Calculated properties

According to rev-vdW-DF2//r2SCAN+rVV10, the reaction MoO2Cl2 → MoO2Cl* + Cl* on bare Mo(110) (1.12 nm² cell) (remark: not checked against measurements; other bonds change too) has a reaction energy before product desorption, relative to the separated reactants, with the surface annealed of -5.35 eV.
According to optB88-vdW//rev-vdW-DF2, the reaction Ru(dmpd)* + O* → Ru* + CH3C(CH2)CHC(CH3)CH2O* on Ru(0001) (dmpd: 2,4-dimethylpentadienyl) (remark: this method puts whole depositions too far uphill) has a reaction energy relative to isolated adsorbed species, without coadsorbate interactions of 0.84 eV.